Computed values

Task: estimate the DFT (PBE) result for v<sub>Nb</sub><sup>0</sup> (site 2 of 2) in WNb<sub>3</sub>Si<sub>8</sub> (space group #71) (36-atom host supercell).
Answer: electronic density of states near the Fermi level (within about 0.4 eV) 0.407 states/eV per atom

Q: What does DFT (r2SCAN) give for Si<sub>Al</sub> in AlKTe<sub>2</sub> (space group #140) (biaxial ε<sub>∥</sub> = -2% on (001), doping level 1/8) (remark: doubtful: it includes the strain energy of another functional's geometry)?
A: The substitution energy is 2.3 eV.